First-principles data

When a complex of a C substitutional on O and an Y substitutional on Hf (CO–YHf) in monoclinic HfO2 [P21/c, #14] (charge +2, spin 1/2, on the O site with 3 Hf at a mean 2.08 Å, about C1 symmetry, nucleus: O with 4 Hf at 2.12 to 2.28 Å, 2.56 Å from the atom with the most spin) is calculated with HSE06, the isotropic ¹⁷O hyperfine coupling a is -9.21 MHz, the axial ¹⁷O hyperfine coupling b (A∥ = a + 2b) is -2.69 MHz, the quadrupole coupling eQVzz/h of ¹⁷O is -1.15 MHz, the field-gradient asymmetry η is 0.60, the net spin on the atom (in its Voronoi cell) is 0.021 electrons and the net s spin on the atom (in its PAW sphere) is 0.001 electrons.